DFT results

Within GW (G0W0 from PBE), hexagonal Ca3SeTe2 in No. 187 is found to have a calculated minimum direct band gap of 3.824 eV. Experimentally, TlI (Cmcm) has a band gap of 2.79 eV. Within HSE06@PBE, cubic TlI (thallium(I) iodide) in No. 216 is found to have a calculated minimum direct band gap of 3.381 eV.